First-principles data

crystal	symmetry	system	method	remark	result
tetragonal (P42/nmc) ZrO2 doped with Sn on 3.12% of the cation sites, plus uncompensated vacancies on 1.56% of the O sites	-	cell and ions relaxed to zero stress, single Zr31SnO63 SQS cell	DFT-LDA	not checked against measurements	pseudocubic lattice parameter, shortest axis 5.035 Å; median of the three pseudocubic lattice parameters 5.035 Å; maximum pseudocubic lattice parameter 5.113 Å
gaseous RhF3	-	-	PBE0-D3(BJ)	-	μD 2.39 D; ε_HOMO -9.05 eV; calculated frontier orbital energy gap 3.88 eV; E_ZPE 15.4 kJ mol⁻¹; absolute entropy at 298 K and standard pressure 317 J/(mol K)
β-Si3N4(0001) surface with 6.0 NH2/nm² and 6.0 NH/nm²	-	reaction N-HfCl(NH2)2* + NH3 → N-Hf(NH2)3* + HCl (co-reactant's ligand exchange; following N-H* + HfCl4 → N-HfCl3* + HCl and then N-HfCl3* + NH3 → N-HfCl2(NH2)* + HCl and then N-HfCl2(NH2)* + NH3 → N-HfCl(NH2)2* + HCl; the grafted Hf is bonded to one N and three NH2 of the surface), 1.50 nm² slab cell	r2SCAN+rVV10	this method missed its lab check on barriers	surface reaction barrier from the adsorbed reactant, E_act 0.84 eV; ΔETS with reactants at infinite separation as reference 0.35 eV; ΔE‡_rev (referenced to an intermediate) 0.86 eV; overall kinetic barrier for reaction and desorption (largest cumulative climb between any state and a later one) 2.10 eV
TiRe	Pm-3m	-	RPBE	not checked against measurements	squared Drude plasma energy 55.8 eV²
amorphous Al2O3 with 7.2 OH/nm²	-	chlorotrimethylsilane adsorbed, lateral cell area: 1.11 nm²	r2SCAN+rVV10	not checked against measurements; one patch of a glass that a learned potential made; the slab has a lower form	molecular ΔE_ads (negative for binding) -0.70 eV
GaP(001)-2×2:H	-	neutral Si atom on Ga's site, one H per dimer, 1.18 nm² cell	HSE06-D3(BJ)//r2SCAN+rVV10	r2SCAN+rVV10 missed its lab check; its electronic state is in doubt	segregation energy from the tenth atomic layer to the second atomic layer (negative if favourable) -0.26 eV; segregation energy from the tenth atomic layer to the fourth atomic layer (negative if favourable) -0.39 eV; segregation energy from the tenth atomic layer to the sixth atomic layer (negative if favourable) -0.04 eV; segregation energy from the tenth atomic layer to the eighth atomic layer (negative if favourable) -0.08 eV
otherwise H-covered Si(001)-2×1, with its top two layers of Ge	-	reaction Cl* + H* → HCl(g) (recombinative desorption) at neighbouring atoms of two dimers in one row (Ge-Cl and Ge-H), 2.36 nm² cell	HSE06-D3(BJ)//r2SCAN+rVV10 with a ωB97M-V cluster correction	r2SCAN+rVV10 missed its lab check on barriers; the saddle may be that of another motion	activation barrier 2.11 eV; reverse activation energy from the adsorbed products 0.01 eV; overall kinetic barrier for reaction and desorption (largest cumulative climb between any state and a later one) 2.51 eV
encounter complex of SiCl(CH3)3 and Si(OOH)(OSiH3)3 on the gas-phase pathway to Si(CH3)3(OOSi(OSiH3)3) and HCl	-	singlet; second reactant: a molecular model of a hydroperoxide; surface modeled: silica	PBE0-D3(BJ)//ωB97X-D3(BJ)	not checked against measurements	enthalpy relative to the separated reactants at 298 K -32.3 kJ mol⁻¹
low-density amorphous InGaZnO4 (5.24 g/cm³)	-	nearest metal to an H on metal at an O vacancy holding one H (charge +1)	r2SCAN meta-GGA	such values missed their lab check, which had only other elements; a learned potential made the glass; some sites include a lasting rearrangement of the glass	mean absolute nuclear quadrupole coupling constant C_Q of indium-115 across 4 sites where that atom is indium 252 MHz; ¹¹⁵In nuclear quadrupole coupling constant C_Q (absolute value, minimum over 4 indium sites) 206 MHz; ¹¹⁵In C_Q magnitude (max. of 4 In sites) 317 MHz; site-to-site variation in the absolute ¹¹⁵In quadrupole coupling constant C_Q (1σ, 4 indium sites) 49 MHz
HCOOH* dissociation to HCOO* + H* at the (321) surface of molybdenum	-	-	r2SCAN+rVV10//rev-vdW-DF2	not checked against measurements	reaction energy E_rxn, non-interacting separate adsorbates -1.49 eV
cubic ZnS (zinc monosulfide)	F-43m	intrinsic stacking fault (ISF) on (111), 10×10²⁰ e⁻/cm³ in the conduction band	PBEsol on r2SCAN geometries	not checked against measurements	fault energy per unit area 20.8 mJ/m²
dissociative (e,2e) ionization of gas-phase Zn(SH) to SH⁺ and neutral Zn	-	-	ωB97M-V//ωB97X-D3(BJ)	not checked against measurements	thermochemical threshold Eth(0 K) 11.60 eV